Calculated properties

Within DFT-PBEsol, B1 TaC (+2.25% biaxial (110) strain at constant perpendicular cell length) is found to have an average nearest-neighbour interatomic distance of 2.245 Å, a minimum first-shell distance around Ta of 2.245 Å and a maximum distance from Ta to its first-shell neighbors of 2.270 Å.

TlGeI3 (space group Cmcm) was studied in DFT (LDA), where its harmonic mean of the directional hole effective masses equals 0.366 mₑ.